Formula & Symmetry & Case & Functional & Remark & Specific surface energy [J m-2] \\
\hline
TiSnF6 & R-3 & (2-1-16) surface plane & r2SCAN & - & 0.11 \\
Nb5TcNi2B6 & Cm & (101) surface, no spin & r2SCAN & - & 3.26 \\
Tl2Mg2O5 & P63/mmc & (10-12) surface plane & r2SCAN & - & 0.71 \\
NaGaSnP2 & P63mc & (10-17) surface plane & r2SCAN & may be polar & 0.75 \\
HfF4 & I4/mmm & (213) surface & r2SCAN+rVV10 & - & 0.34 \\
Li2WSiN4 & I-4 & (112) surface plane & r2SCAN & - & 1.66 \\
Li2Ta2TeO9 & R3c & (01-15) surface plane & r2SCAN & may be polar & 1.44 \\
LiAlGe & F-43m & (110) surface & r2SCAN & - & 0.88 \\